LDA (VWN) predicts that trigonal MoN4Ta2W [P3m1, No. 156] (at 8 GPa) has a DOS within ~0.2 eV of EF of 0.298 states/eV per atom.